Calculations on Bi substituting for Se in HfSeTe (P3m1) (1 in 9) with PBE+D3(BJ) yield a substitution energy E_sub of 2.5 eV.
With GGA-PBEsol, we obtain for a mercury substitutional on aluminum (next to 1 As and 3 P) in rhombohedral ordered AlP₀.₅As₀.₅ (R3m, no. 160) (biaxially strained by +4.5% in the (0001) plane ({111} in cubic notation), substituted fraction 1/14) a substitution energy E_sub of 1.7 eV.
With r²SCAN, we obtain for Sc substituting for Hf (site 1 of 2) in HfSiC2 (Cm) (under -1.5% of biaxial strain in the (11-20) plane (on the ordered crystal's own axes), 1 in 8) a substitution energy E_sub of 1.2 eV.
Calculations on a selenium substitutional on sulfur in galena (lead sulphide) (1-in-16 replacement) with r²SCAN yield a substitution energy E_sub of 0.1 eV.
With PET-OMat-S (machine-learned potential), we obtain for a carbon substitutional on phosphorus (next to 1 Al and 3 Ga) in rhombohedral ordered Ga₀.₅Al₀.₅P (R3m, no. 160) (1-in-14 replacement) a substitution energy E_sub of 2.4 eV.
Calculations on a tantalum substitutional on tungsten in cubic double perovskite barium magnesium tungstate (1-in-4 replacement) with PW91 (remark: doubtful: it includes the strain energy of another functional's geometry) yield a substitution energy E_sub of -0.3 eV.
Calculations on a cobalt substitutional on copper in tetragonal CuAu₃ (P4/mmm, no. 123) (1-in-8 replacement) with PET-OMat-S (machine-learned potential) yield a substitution energy E_sub of 0.8 eV.
With GGA-PBE, we obtain for a bromine substitutional on sulfur (next to 3 Cr and 1 Cu) in tetragonal Cr₄AlCuS₈ (I-4m2, no. 119) (1-in-16 replacement) a substitution energy E_sub of 0.8 eV.
Calculations on a vanadium substitutional on titanium in trigonal TiHf₂C₃ (P-3m1, no. 164) (1-in-4 replacement) with r²SCAN yield a substitution energy E_sub of 1.2 eV.
With GGA-PBEsol, we obtain for Cu substituting for Rh in Rh (Fm-3m) (1 in 27) a substitution energy E_sub of 0.5 eV.
Calculations on a strontium substitutional on lanthanum in α-ThSi2-type lanthanum disilicide (I4₁/amd, no. 141) (1-in-10 replacement) with r2SCAN+SOC (remark: doubtful: it includes the strain energy of another functional's geometry) yield a substitution energy E_sub of 0.8 eV.
With r²SCAN, we obtain for an indium substitutional on zinc in rhombohedral ordered Mg₀.₅Zn₀.₅O (R-3m, no. 166) (biaxially strained by +1% in the (0001) plane ({111} in cubic notation), substituted fraction 1/7) (remark: doubtful: it includes the strain energy of another functional's geometry) a substitution energy E_sub of 2.1 eV.